CuPd2F6 (P21/c) | a study of an altermagnet's splitting in HSE06 (with r2SCAN's k-mesh correction) (remark: from a coarse k-mesh) | HSE06-calculated average altermagnetic (AM) splitting of opposite-spin bands 0.067 eV
V2FeBe3 (#194), no spin | DFT-r2SCAN | D_calc 5.11 g/cm3 | cohesive energy 4.35 eV atom⁻¹ | total DOS at the Fermi energy 0.75 per eV per atom
ScOs2B2 (#70), no spin | DFT-r2SCAN | D_calc 10.81 g/cm3 | cohesive energy 6.98 eV atom⁻¹ | total DOS at the Fermi energy 0.28 per eV per atom
AcMgPTe (#14) | DFT-r2SCAN | E_form -1.4 eV atom⁻¹
ilmenite CdSnO3 (R-3) | DFT-r2SCAN | D_calc 7.13 g/cm3 | energy relative to competing phases 1 meV atom⁻¹ | cohesive energy 4.21 eV atom⁻¹; vs lab value: CdSnO3 (perovskite type, Pnma): density = 7.615 g/cm³ (X-ray cell volume)
LaBeFeO4 (#173) | r2SCAN+U | E_form -2.7 eV atom⁻¹
Co2Fe3AlO8 (#160) | PBE+U | D_calc 4.85 g/cm3
Ho3Pd8Sb4 (Pm-3m) | DFT-r2SCAN (remark: 4f moments left out) | total magnetic moment per atom 0.0 μ_B/atom
ScCoH6 (#12), compare: mixture | BEEF-vdW | BEEF-vdW formation energy -0.110 eV atom⁻¹ | BEEF-vdW ensemble standard deviation of the formation energy 0.104 eV atom⁻¹ | ensemble error estimate for the energy with respect to the mixture of competing phases 53 meV atom⁻¹ | fraction of the ensemble in which it is lower in energy than the mixture of competing phases 1 %
Li3As (Fm-3m) | r2SCAN with spin-orbit coupling | Eg (r2SCAN+SOC) 1.56 eV
Na2MoO4 (Fd-3m) | DFT-HSE06 | total magnetic moment per atom 0.0 μ_B/atom
BaPt2Ga (#194) | DFT-r2SCAN | cell volume per atom 24 Å3/atom
CsSnS2 (#5) | r2SCAN+rVV10 | E_form -0.9 eV atom⁻¹
Mn2CrCl6 (#58) | r2SCAN+U | computed Eg (direct) 1.40 eV
Na3Fe4Ge4 (#217) | a learned potential, on a structure that the potential relaxed and DFT didn't | volume of the MLFF-optimized structure without DFT optimization 18.31 Å3/atom | E_f (MLIP energy and geometry, not DFT-relaxed) 0.010 eV atom⁻¹ | MLIP energy above competing phases (MLIP-relaxed structure, no DFT relaxation) 134 meV atom⁻¹
PbAs2O6 (#162) | r2SCAN+rVV10 | E_form -1.5 eV atom⁻¹